Simulation summary

1. Fe4N (space group Pm-3m), +0.5% uniaxial strain along [001]: DFT-PBEsol calculated band-gap energy 0.00 eV